Calculated properties

We ran r²SCAN on an In atom (bonded to 5 O; 3.98 Å from the defect) at an O vacancy (charge 0; the missing O was bonded to 3 In; nearest metals In at 1.9 Å, In at 2.5 Å, In at 2.5 Å, In at 3.1 Å and In at 3.3 Å) in a-In-Zn-O (cation ratio In:Zn = 5:1) (remark: not checked against measurements; a learned potential made the glass; it may ionize in a larger cell; with the core hole its sign may differ) and found that its In 1s binding energy shift without final-state effects, relative to the In average in the defect-free film is 0.30 eV and its ΔEB(In 1s, initial state) with respect to the same site in the defect-free cell is 0.03 eV.
We ran r²SCAN on an O atom (neighbours Ga at 1.92 Å (which has 5 O), In at 2.15 Å (4 O), In at 2.16 Å (6 O), In at 2.31 Å (6 O); 2.29 Å from the defect) at an O vacancy holding one H (charge +1; as H on metal; the missing O was bonded to 3 In; nearest metals In at 1.9 Å, In at 2.2 Å, In at 2.8 Å, In at 3.3 Å and In at 3.6 Å) in amorphous In-Ga-Zn-O (In:Ga:Zn = 10:1:1) (remark: not checked against measurements; a learned potential made the glass; without the cell's charged background, about 0.2 eV higher per unit of positive charge; with the core hole its sign may differ) and found that its O 1s binding energy shift without final-state effects, relative to the O average in the defect-free film is 0.32 eV and its ΔEB(O 1s, initial state) with respect to the same site in the defect-free cell is 0.48 eV.
When gallium atom replacing tungsten in a free-standing 2H-WSe₂ monolayer is calculated with r2SCAN+rVV10 (remark: such values missed their lab check), the (-2/-1) charge transition level above the VBM is 1.80 eV, the (-2/-1) charge transition level below the CBM is -0.10 eV and the Fermi-level position of the -1/-2 charge-state transition, with the vacuum level as zero is -3.55 eV.
When a Hᵢ center in zincite (zinc monoxide) (charge +1, C3v symmetry, local vibrational mode: the highest of 3, mainly a stretch of O-H) is calculated with r²SCAN, the harmonic wavenumber is 3696 cm-1, the harmonic LVM frequency ω after D-for-H substitution at the defect is 2687 cm-1 and the harmonic vibrational frequency with ¹⁸O substituted for ¹⁶O at an O site 0.97 Å from the defect H atom is 3684 cm-1.
When an isolated pair of neutral Li and K atoms (lowest electronic state found, head-on collision, by centre-of-mass energy) is calculated with scalar-relativistic r2SCAN (remark: not checked against measurements), the turning-point distance for a collision energy of 1000 eV is 0.2437 Å and the turning-point distance for a collision energy of 3000 eV is 0.1282 Å.
When the P + Y system (two neutral atoms in free space) (lowest electronic state found, head-on collision, by centre-of-mass energy) is calculated with scalar-relativistic ωB97M-V (remark: not checked against measurements), the turning-point distance for a collision energy of 1000 eV is 0.524 Å and the turning-point distance for a collision energy of 3000 eV is 0.3488 Å.
When a 5-layer-thick WS₂ film stacked AbA-BaB-AcA-BaB-AbA (sites lettered from the bottom, anions in capitals) is calculated with HSE06 on r2SCAN+rVV10 geometries (remark: not checked against measurements), the theoretical E_gap is 1.70 eV.
We ran ωB97M-V/SMD//B3LYP-D4 on the aqueous cleavage of the Zn-O bond of Zn(OH)(H2O)2-OSn(OH)3 (a cluster model of an oxide of In, Ga, Zn or Sn, such as IGZO or ITO) by water (3 further explicit waters, in pure water, hydrolysis) (remark: this method missed its lab check; the metal has fewer neighbors than in many solids, so may react far more easily than its film; the metal may hold too few waters; ωB97M-V's barriers on metals are below measured ones; forms with a further bridge, which can be much lower, were left out) and found that its gas-phase electronic energy term in the Gibbs free energy barrier ΔG‡ at 25 °C is 51.6 kJ mol⁻¹, its implicit solvation contribution to the free energy barrier at 25 °C is -31.6 kJ mol⁻¹, its vibrational zero-point term in the activation Gibbs energy at T = 25 °C is 0.6 kJ mol⁻¹, its thermal enthalpy contribution to ΔG‡ at 25 °C is -3.0 kJ mol⁻¹ and its entropic barrier −TΔS‡ at 25 °C is 6.5 kJ mol⁻¹.
When an isolated pair of neutral Ni and Hg atoms (lowest electronic state found, spin-unrestricted) is calculated with scalar-relativistic CCSD(T) (remark: unlike r2SCAN's), the Nα − Nβ at R = 0.9 Å is 0.00.
We ran rev-vdW-DF2 on the CHC(ads) layer on TiSi₂(131) (C54 phase, Si/Ti-term., a < b < c) (1.11 nm² cell) (remark: the surface itself rearranges; lies above a mixture of thinner and denser layers in rev-vdW-DF2) and found that its surface work function at 7.2 adsorbates/nm² is 3.96 eV and its q_Bader per adsorbate (average, 7.2 nm⁻²) is -1.57 e.
We ran r2SCAN+rVV10 on Cu/Cu(111), single adatom at a B-type step (remark: this method missed its lab check on barriers) and found that its terrace migration energy for hopping, upper terrace is 0.055 eV, its Ea for hopping along the step foot is 0.347 eV, its interlayer hopping barrier Ea, upper step edge → lower terrace is 0.550 eV, its Ehrlich–Schwoebel barrier for hopping (step-descent saddle energy minus terrace saddle energy) is 0.499 eV, its Eex for descent of the step (from the upper edge) is 0.215 eV and its ES barrier for descent by exchange, E_saddle(step) − E_saddle(terrace) is 0.165 eV.
When hexafluorobutadiene adsorbed on Si(111), with one H on each top Si atom (coverage 0.87 per nm², intact) is calculated with HSE06-D3//r2SCAN+rVV10 (remark: not checked against measurements), the energy of adsorption, negative when adsorption is favorable is -0.30 eV.
When the band of the symmetric N-H stretch of NH2 bonded to Si (one mode per cell) at the reacting site after the step N-H* + MoF6 → N-MoF5* + HF on NH₂/NH-terminated β-Si₃N₄(0001) (6.0 NH₂ nm⁻², 6.0 NH nm⁻²) (1.5 nm² cell) is calculated with rev-vdW-DF2 (remark: not checked against measurements; the product may have lower forms), the IR intensity per cell with the field normal to the surface is 5.6 km/mol.
We ran HSE06 on r2SCAN+rVV10 geometries on a bilayer of GaSe-type In2SSe (Se-In-In-S from the bottom) on InSe in AbbA CaaC stacking (sites lettered from the bottom, anions in capitals, strained to a common lattice) (remark: not checked against measurements) and found that its theoretical E_gap is 1.94 eV.
We ran ωB97M-V without VV10//ωB97X-D3(BJ) on gaseous Si(SiH3)F (name: fluoro(silyl)silicon) and found that its dipole moment μ is 0.96 D.
When the gas-phase reaction SiF(CH3)3 → Si(CH2)(CH3)2 + HF is calculated with CCSD(T)//PBE0-D3(BJ) (remark: not checked against measurements), the molar enthalpy of reaction at 298 K is 360.8 kJ mol⁻¹.
We ran HSE06 on r2SCAN geometries on an O atom (bonded to 2 Ga and 1 Zn; 2.62 Å from the defect) at an O vacancy (charge +2; the missing O was bonded to 1 In, 1 Ga and 2 Zn; nearest metals Zn at 1.9 Å, Ga at 2.4 Å, Zn at 2.5 Å, In at 2.6 Å and Ga at 3.4 Å) in amorphous InGaZnO₄ (a-InGaZnO₄) (remark: such values missed their lab check; a learned potential made the glass; includes a lasting rearrangement of the glass) and found that its ¹⁷O QCC (C_Q) is 4.21 MHz.
When an In atom (with a share of the trapped electrons; neighbours O at 2.07, 2.22, 2.23 and 2.34 Å; H at 1.70 Å; nearest metal Ga at 2.88 Å; 1.7 Å from the defect) at an O vacancy holding one H (charge -1; as H on metal; the missing O was bonded to 4 In; nearest metals Ga at 1.6 Å, In at 2.2 Å, In at 2.3 Å, In at 2.6 Å and In at 3.7 Å) in a-In-Ga-O (cation ratio In:Ga = 3:1) is calculated with LAK on r2SCAN geometries (remark: such values missed their lab check, which had only other elements; a learned potential made the glass; it may ionize in a larger cell; metals trap two of the electrons, and in HSE06 such forms are almost never as stable as charge +1), the ¹¹⁵In nuclear quadrupole coupling constant (C_Q) is -495 MHz and the electric field gradient asymmetry parameter is 0.45.
When orthorhombic Pca2₁ HfO₂ (clamped to the polar phase's (001) plane at +2% biaxial strain, in its own lowest orientation) is calculated with HSE06 on r2SCAN+rVV10 geometries (remark: not checked against measurements), the relative energy with respect to the ferroelectric Pca2_1 film is -10.2 meV per formula unit.
We ran ωB97M-V/C-PCM//B3LYP-D4 on the aqueous oxidation of the Si-Si bond of Si(SiH3)3-SiH3 (a cluster model of silicon) by peracetic acid (3 further explicit waters, etchant at 1 mol/L, one-step oxidation) (remark: this method missed its lab check) and found that its Gibbs free energy barrier at 25 °C (largest rise from the reactants or any preceding minimum) is 127.4 kJ mol⁻¹ and its log10 of the reaction rate per bond in 1/s from the Eyring equation at 25 °C with 1 M etchant is -9.5.
When anti-site disordering in moly disilicide (MoSi₂) (I4/mmm) (long-range order parameter 0.76, where 1 is ordered and 0 random) is calculated with PBEsol (remark: run without spin, though such a defect may be magnetic), the density of states at the Fermi level is 0.29 states/(eV atom) and the E − E_perfect per atom is 0.292 eV/atom.
When the reaction Mo(C6H6)2 → Mo(C6H6)* + C6H6 on non-crystalline SiO₂ with 4.1 surface OH groups per square nanometer (1.45 nm² cell, gas at 10 Pa) is calculated with transition-state theory on rev-vdW-DF2//r2SCAN+rVV10 (remark: this method missed its lab check on sticking probabilities; a lower path may exist; a structure isn't fully relaxed; one patch of a glass that a learned potential made; the adsorbed product is no minimum; the products lie above the transition state; the slab has a lower form; with estimated vibrations), the log10 of the net rate per site in s⁻¹ at 150 °C, for this reaction in the absence of competing ones is -23.8, the log10 of the net rate per site in s⁻¹ at 250 °C, for this reaction in the absence of competing ones is -18.7, the log10 of the net rate per site in s⁻¹ at 350 °C, for this reaction in the absence of competing ones is -15.2 and the log10 of the net rate per site in s⁻¹ at 450 °C, for this reaction in the absence of competing ones is -12.7.
We ran rev-vdW-DF2 on palladium diphosphide (PdP₂) (C2/c) and found that its cell volume per atom is 16.9 Å³ per atom.
We ran ωB97X-D3(BJ) on gaseous tBuCl⁺ (doublet, cation of: tert-butyl chloride) (remark: the ion is at best metastable) and found that its shortest C–H bond length is 1.096 Å, its length of the longest C–H bond is 1.104 Å, its shortest bond distance r(C–C) is 1.515 Å, its max. bond length d(C-C) is 1.675 Å and its distance between bonded carbon and chlorine atoms is 1.736 Å.